C2H6CoO6 [P21/c] was studied in r2SCAN+U+rVV10, where its net spin moment equals 0.0 μB/atom.

Within r2SCAN, La6InSn2 [P-62m] is found to have a local magnetic moment on In of -0.09 μ_B and a local magnetic moment on Sn of -0.07 μ_B.

Within r2SCAN, monoclinic potassium scandium diphosphate [P21/c, No. 14] is found to have an average Bader volume of K of 20.9 Å^3, an average Bader volume of Sc of 8.3 Å^3, an average Bader volume of P of 2.8 Å^3 and an average Bader volume of O of 16.7 Å^3.

tetragonal trinickel silicide [I4/mmm, No. 139] was studied in r2SCAN, where its unscreened free-carrier plasma energy ħω_p equals 5.33 eV, its minimum principal-axis bare plasma energy ħω_p,min equals 4.39 eV, its position of the lowest plasmon resonance equals 19.64 eV, its plasmonic quality factor −ε1/ε2 at 633 nm equals 0.48, its percentage of solar radiation absorbed by an opaque slab equals 36 % and its visible light transmission (VLT) through a 10 nm film equals 26 %.

orthorhombic ZrRhPtAu [Pmmm, No. 47] was studied in r2SCAN, where its elastic tensor component C11 equals 324 GPa, its elastic tensor component C12 equals 170 GPa, its elastic tensor component C13 equals 168 GPa, its elastic tensor component C22 equals 314 GPa, its elastic tensor component C23 equals 153 GPa and its elastic tensor component C33 equals 313 GPa.

orthorhombic ordered Ta1.5Nb1.5Ir [Pmm2, No. 25] was studied in r2SCAN, where its Ta 5d PDOS at EF (states/eV/Ta atom) equals 0.35, its Nb 4d PDOS at EF (states/eV/Nb atom) equals 0.46 and its Ir 5d PDOS at EF (states/eV/Ir atom) equals 0.26.

monoclinic Mg8PtBi2 [C2/m, No. 12] was studied in r2SCAN, where its plasma frequency equals 3.63 eV, its vF,rms equals 6.79 ×10⁵ m/s, its ρ·λ equals 26.6 ×10⁻¹⁶ Ω m², its ωp,min equals 2.47 eV, its largest intraband plasma frequency equals 4.20 eV and its electrical resistivity times electron mean free path (ρ·λ) for transport along the best axis equals 19.8 ×10⁻¹⁶ Ω m².

Sc6RuGa5 [Cmmm] was studied in r2SCAN, where its formation energy per atom equals -0.7 eV/atom.

Within r2SCAN, monoclinic La3Au2 [C2/m, No. 12] is found to have a volume of 31 A^3/atom.

trigonal Ti10GeSb6 [P-31m, No. 162] was studied in r2SCAN, where its σ_abs/V for a small spherical nanoparticle in water at λ = 400–700 nm equals 17 μm²/μm³ and its σ_abs/V for a small spherical nanoparticle in water at λ = 700–1350 nm equals 5.5 μm²/μm³.

La4YS5 [I4/m] was studied in r2SCAN, where its real part of the dielectric function at 633 nm equals -3.5 and its imaginary part of the dielectric function at 633 nm equals 2.1.

hexagonal BaAuSb [P-6m2, No. 187] was studied in r2SCAN+rVV10, where its 5p orbital population per Ba atom (occupied states) equals 6.0, its centre of gravity of the occupied Ba 5p states with respect to the Fermi energy equals -14.17 eV, its 5d orbital population per Au atom (occupied states) equals 9.8, its centre of gravity of the occupied Au 5d states with respect to the Fermi energy equals -5.06 eV, its 5s orbital population per Sb atom (occupied states) equals 1.8 and its centre of gravity of the occupied Sb 5s states with respect to the Fermi energy equals -9.67 eV.